Calculated properties

When wurtzite-stannite CdCu2GeS4 (Pmn2_1, No. 31) (+0.5% biaxial strain in the (010) plane) is calculated with PBEsol, the elastic strain energy is 0.351 meV atom⁻¹ and the half-trace of the in-plane stress tensor (compression negative) is 0.662 GPa.
We ran SevenNet-l3i5 (machine-learned potential) on Ta2Sr2O7 (Cmc2_1, No. 36) (+3% biaxial strain in the (001) plane, other dimensions held) (remark: doubtful) and found that its elastic strain energy is 25.40 meV atom⁻¹ and its half-trace of the in-plane stress tensor (compression negative) is 8.861 GPa.
When Ga4Ta2Sc (I4/mmm, No. 139) (+0.75% biaxial strain in the (001) plane) is calculated with SevenNet-l3i5 (machine-learned potential), the elastic strain energy is 1.049 meV atom⁻¹ and the half-trace of the in-plane stress tensor (compression negative) is 1.253 GPa.
When Ga2SeS (Cm, No. 8) (-3% uniaxial strain along [100], other dimensions held) is calculated with rev-vdW-DF2 (remark: doubtful: it relaxed to a cell whose proportions differ from the given one's by over 8%), the elastic strain energy is 8.087 meV atom⁻¹ and the σ_uniaxial (tensile > 0) is -3.573 GPa.
When MoRb2OCl5 (I4mm, No. 107) (+2% biaxial strain in the (110) plane, other dimensions held) is calculated with SevenNet-l3i5 (machine-learned potential), the elastic strain energy is 1.781 meV atom⁻¹ and the half-trace of the in-plane stress tensor (compression negative) is 0.451 GPa.
We ran PBEsol on Sr2Rh4NiP3 (P-4m2) (+2% biaxial strain in the (100) plane) (remark: doubtful) and found that its elastic strain energy is 7.166 meV atom⁻¹.
When Rh5V4Nb (P4/mmm, No. 123) (+2.4% uniaxial strain along [100]) is calculated with MACE-MPA-0 (machine-learned potential), the elastic strain energy is 6.908 meV atom⁻¹ and the σ_uniaxial (tensile > 0) is 6.207 GPa.
When LuCaNaH6 (P-6, No. 174) (+1.6% biaxial strain in the (11-20) plane) is calculated with BEEF-vdW, the elastic strain energy is 1.733 meV atom⁻¹ and the half-trace of the in-plane stress tensor (compression negative) is 1.694 GPa.
When rosiaite (PbSb2O6) (+0.75% uniaxial strain along [1-100]) is calculated with SevenNet-l3i5 (machine-learned potential), the elastic strain energy is 0.365 meV atom⁻¹ and the σ_uniaxial (tensile > 0) is 1.025 GPa.
When BaMgAg2V2O8 (P-3) (+1.6% uniaxial strain along [0001], other dimensions held) is calculated with PBEsol, the elastic strain energy is 0.915 meV atom⁻¹ and the σ_uniaxial (tensile > 0) is 1.729 GPa.
When PtCu3 (Pmm2) (-3% uniaxial strain along [010], other dimensions held) is calculated with PET-OMat-S (machine-learned potential), the elastic strain energy is 10.73 meV atom⁻¹ and the σ_uniaxial (tensile > 0) is -9.240 GPa.
We ran PET-OMAD-S (machine-learned potential) on GaZr3N (Cmcm, No. 63) (+2% uniaxial strain along [001]) and found that its elastic strain energy is 4.012 meV atom⁻¹ and its σ_uniaxial (tensile > 0) is 3.838 GPa.
We ran r2SCAN on LaCoO3 (R-3c) (-1% biaxial strain in the (0001) plane) and found that its elastic strain energy is 2.770 meV atom⁻¹ and its half-trace of the in-plane stress tensor (compression negative) is -3.783 GPa.
We ran MACE-MPA-0 (machine-learned potential) on Co4Ir2MoW (Amm2, No. 38) (+0.5% biaxial strain in the (001) plane) and found that its elastic strain energy is 1.119 meV atom⁻¹ and its half-trace of the in-plane stress tensor (compression negative) is 2.786 GPa.
We ran PBEsol on AgLaSrSe3 (C2/m, No. 12) (+1.5% biaxial strain in the (010) plane) and found that its elastic strain energy is 2.938 meV atom⁻¹ and its half-trace of the in-plane stress tensor (compression negative) is 1.169 GPa.
When Ruddlesden-Popper ZrBa2O4 (I4/mmm, No. 139) (+3% shear strain between [001] and [100]) is calculated with vdW-DF2, the elastic strain energy is 2.303 meV atom⁻¹ and the stress in shear is 1.367 GPa.